Calculated properties

- gaseous [Cu(iPr-amd)]2, iPr-amd: N,N'-diisopropylacetamidinato: ωB97M-V//PBE0-D3(BJ) spin multiplicity of the lowest-energy spin state 1
- gaseous Co(iPr-amd)3, iPr-amd: N,N'-diisopropylacetamidinato: ωB97M-V//PBE0-D3(BJ) spin multiplicity of the lowest-energy spin state 1
- gaseous BH(PH3), name: hydrido(phosphine)boron: ωB97M-V//ωB97X-D3(BJ) ground-state 2S + 1 value 3
- gaseous Ta(NMe2), name: (dimethylamido)tantalum: ωB97M-V//ωB97X-D3(BJ) ground-state 2S + 1 value 3
- gaseous Cu(acac)I, acac: acetylacetonate: ωB97M-V//ωB97X-D3(BJ) 2S + 1 of the lowest-energy spin state 2
- gaseous OsCl⁺, cation of: osmium monochloride: ωB97M-V//ωB97X-D3(BJ) ground-state 2S + 1 value 5
- gaseous Co(OH)2⁺, cation of: dihydroxocobalt: ωB97M-V//ωB97X-D3(BJ) ground-state 2S + 1 value 5
- gaseous In(SH), name: (sulfanyl)indium: ωB97M-V//ωB97X-D3(BJ) ground-state 2S + 1 value 1
- gaseous Nb(NEt2)3⁻, anion of: tris(diethylamido)niobium: ωB97M-V//ωB97X-D3(BJ) ground-state 2S + 1 value 4
- gaseous MoMeCl4⁻, anion of: tetrachloro(methyl)molybdenum: ωB97M-V//ωB97X-D3(BJ) ground-state 2S + 1 value 3
- gaseous Mo(OH), name: hydroxomolybdenum: ωB97M-V//ωB97X-D3(BJ) ground-state 2S + 1 value 6
- gaseous TiCp(NH2)⁺, cation of: amido(cyclopentadienyl)titanium: ωB97M-V//ωB97X-D3(BJ) ground-state 2S + 1 value 2
- gaseous InH2⁻, anion of: indium dihydride: ωB97M-V//ωB97X-D3(BJ) ground-state 2S + 1 value 1
- gaseous Mo(C6H6)(CO)2⁻, anion of: (benzene)dicarbonylmolybdenum: ωB97M-V//ωB97X-D3(BJ) ground-state 2S + 1 value 2
- gaseous Ir(O)H⁺, cation of: hydridooxoiridium: ωB97M-V//ωB97X-D3(BJ) ground-state 2S + 1 value 4
- gaseous RuF2Cl2⁺, cation of: dichlorodifluororuthenium: ωB97M-V//ωB97X-D3(BJ) ground-state 2S + 1 value 2